DFT results

| formula | symmetry | system | functional | remark | mean electron effective mass [m_e] |
|---|---|---|---|---|---|
| ordered Ba$_{0.25}$Ca$_{0.75}$Se | Cmmm, orthorhombic | - | r2SCAN meta-GGA | doubtful | 0.42 |
| GePtS3Se | Pm | - | rev-vdW-DF2 | - | 0.76 |
| B4SbAsP2 | Pm | +4.5% shear strain between [010] and [001] | TASK | - | 0.29 |
| Sn2Cd3S3Se2 | R3m | - | SOGGA | - | 0.63 |
| C$_{10}$H$_{20}$MgO$_{12}$ | P$\bar{1}$, triclinic | - | r2SCAN+D3(BJ) | - | 2.08 |
| C$_{8}$H$_{6}$Te$_{2}$ | P2$_{1}$/c, monoclinic | - | r2SCAN meta-GGA | doubtful | 2.48 |
| lutetium scandium aluminum oxide (Lu$_{2}$ScAlO$_{6}$) | C2/m, monoclinic | ε_[010] = +3%, uniaxial | N12 | - | 0.64 |
| Br$_{3}$F | Cmc2$_{1}$, orthorhombic | - | rev-vdW-DF2 | - | 0.57 |
| SnPt$_{2}$S$_{3}$Se$_{3}$ | P3m1, trigonal | - | rVV10 | doubtful: the gap is so narrow that the bands may be inverted | 0.47 |
| C$_{2}$N$_{2}$S$_{2}$Se | Pnma, orthorhombic | pressurized to 1 GPa | r2SCAN+D3(BJ) | - | 0.74 |
| NaAlSiSe$_{4}$ | I$\bar{4}$, tetragonal | - | DFT (PBEsol) | - | 0.63 |
| C$_{10}$H$_{10}$Cl$_{2}$CdN$_{6}$O$_{2}$ | P$\bar{1}$, triclinic | - | r2SCAN+D3(BJ) | doubtful | 4.38 |
| LiLa$_{2}$CuO$_{2}$S$_{2}$ | P$\bar{4}$m2, tetragonal | - | HSE12s | - | 0.52 |
| Ag3TlZrS4 | P-43m | - | rMGGAC | - | 0.69 |
| SnCl3Br | Pmn21 | - | HSE06+D3 | - | 0.88 |
| Pb3Sn2O7 | R-3c | - | DFT-LDA | - | 1.21 |
| In$_{3}$Y$_{4}$BN$_{8}$ | P3m1, trigonal | pressurized to 5 GPa | DFT (PBEsol) | doubtful: the gap is so narrow that the bands may be inverted | 0.13 |
| RbTaI6 | R-3m | - | DFT-LDA | doubtful: the result may owe much to the strain of another method's geometry | 1.66 |
| RbBeAs | P63/mmc | - | DFT-LDA | - | 0.21 |
| zirconium oxide | P3$_{1}$21, trigonal | - | AM05+U | - | 0.79 |
| Ca$_{2}$Cu$_{2}$ZnO$_{2}$S$_{2}$ | I4/mmm, tetragonal | +3% (100) biaxial strain, out-of-plane dimension fixed | r2SCAN meta-GGA | - | 0.23 |
| C$_{10}$H$_{6}$B$_{2}$F$_{4}$N$_{4}$ | C2/m, monoclinic | pressurized to 4 GPa | r2SCAN+rVV10 | - | 3.56 |
| ordered Cd$_{0.75}$Zn$_{0.25}$Se$_{0.5}$Te$_{0.5}$ | R3m, rhombohedral | - | r2SCAN meta-GGA | - | 0.09 |
| scandium tantalate | P2$_{1}$, monoclinic | - | DFT (PBEsol) | - | 1.94 |
| BaSrYSbO$_{6}$ | I$\bar{4}$, tetragonal | - | DFT (PBEsol) | - | 0.43 |
| sodium silver thallium fluoride (Na$_{2}$AgTlF$_{6}$) | R3, rhombohedral | - | DFT (PBEsol) | - | 0.57 |
| KPH | P1, triclinic | ε_[100] = -3%, uniaxial | HSE06 hybrid DFT | - | 0.48 |
| ordered AgCd$_{0.5}$Zn$_{1.5}$GaS$_{4}$ | P1, triclinic | ε_[010] = +1.5%, uniaxial | r2SCAN meta-GGA | - | 0.18 |
| tetragonal SrSnO3 | I4/mcm | +3% biaxial strain in the (001) plane | HSE06 hybrid DFT | - | 0.27 |
| ordered Mg$_{0.5}$Cd$_{0.5}$TlF$_{3}$ | P4/mmm, tetragonal | pressurized to 3 GPa | HSE06 hybrid DFT | - | 0.46 |
| lithium lutetium niobium oxide (LiLu$_{2}$NbO$_{6}$) | P2$_{1}$/c, monoclinic | - | r2SCAN meta-GGA | - | 1.34 |
| InGaMgO4 | R3m | +0.8% biaxial strain in the (0001) plane | optB88-vdW | - | 0.23 |